DFT results

| crystal | system | functional | remark | transition level above valence band of amorphous ZrO2 (+1/0) [eV] |
|---|---|---|---|---|
| an O vacancy near the interface of amorphous ZrO2 on amorphous Al2O3 | 5.4 Å into the amorphous ZrO2 from interface 1 | HISS | one site in one model; a metastable level in HSE06; the same calculation in HSE06 missed its lab check | 4.59 |